| formula | symmetry | system | method | starting DFT (r2SCAN) gap for G0W0 [eV] |
|---|---|---|---|---|
| tetragonal Mn2CoO4 | I41/amd | start: r²SCAN | DFT (r²SCAN) | 0.88 |
| monoclinic WNiO4 | P2/c | start: r²SCAN | DFT (r²SCAN) | 2.23 |
| monoclinic VTi2O5 | C2/c | start: r²SCAN | DFT (r²SCAN) | 0.30 |
| rhombohedral SrNi2As2O8 | R-3 | start: r²SCAN | DFT (r²SCAN) | 3.03 |
| rhombohedral IrSc6O12 | R-3 | start: r²SCAN | DFT (r²SCAN) | 0.95 |
| NiGe(BO3)2 | R-3 | start: r²SCAN | DFT (r²SCAN) | 3.23 |
| spinel CdFe2O4 | Fd-3m | start: r²SCAN | DFT (r²SCAN) | 1.48 |
| tetragonal NbHfO4 | I41md | start: r²SCAN | DFT (r²SCAN) | 0.29 |
| monoclinic Cr3AgO8 | C2/m | start: r²SCAN | DFT (r²SCAN) | 1.22 |
| orthorhombic VCrO4 | Cmcm | start: r²SCAN | DFT (r²SCAN) | 1.97 |